Calculated properties

We ran G0W0@ωB97X-D3(BJ)//ωB97X-D3(BJ) on gaseous F3NO (name: trifluoramine oxide) (remark: not checked against measurements) and found that its EB of occupied level 4 (numbered from the HOMO, degenerate levels grouped) is 20.5 eV, its EB of occupied level 5 (numbered from the HOMO, degenerate levels grouped) is 22.4 eV, its EB of occupied level 6 (numbered from the HOMO, degenerate levels grouped) is 26.0 eV, its EB of occupied level 7 (numbered from the HOMO, degenerate levels grouped) is 37.7 eV and its EB of occupied level 8 (numbered from the HOMO, degenerate levels grouped) is 39.1 eV.
When gaseous AsN (name: arsenic mononitride) is calculated with G0W0@ωB97X-D3(BJ)//ωB97X-D3(BJ) (remark: not checked against measurements), the EB of occupied level 4 (numbered from the HOMO, degenerate levels grouped) is 25.3 eV.